DFT results

NiCuAl3 (P3m1) by r2SCAN → ΔH_f -0.5 eV/atom
As₂S₉ (R32) by HSE06 → calculated smallest valence-to-conduction band separation at the same k-point 3.14 eV
Cd₈TeS₁₅ (011̄1) surface (R3) by r2SCAN+rVV10 → surface energy per unit area 0.5 J/m2
NiRuP (P-62m) by r2SCAN → ΔH_f -0.5 eV/atom
LiAlC (F-43m) by DD-r2SCANH → DD-r2SCANH minimum direct gap minus fundamental gap 2.84 eV
Al₂In₂PtPd₇ (101) surface (Pm) by r2SCAN+rVV10 → surface energy per unit area 1.8 J/m2
Zn₄Li₁₃N₇ (R3m) by r2SCAN → calculated electronic band gap 0.5 eV
Y3CuSiS7 (P63), (10-12) surface by r2SCAN → surface energy per unit area 0.8 J/m2